{"formula": "orthorhombic Hf3NiPt2(131) surface", "sg": "Cmcm", "case": "spin-unpolarized", "xc": "r2SCAN", "surface energy per unit area [J/m²]": 1.74}